First-principles data

rhombohedral MgSnO3 (space group R-3) (R-3-type order, 62% pairs of dissimilar atoms) was studied in MACE-MPA-0 (machine-learned potential), where its total energy with respect to the R-3 configuration with 25% unlike-atom pairs equals 114.1 meV/atom.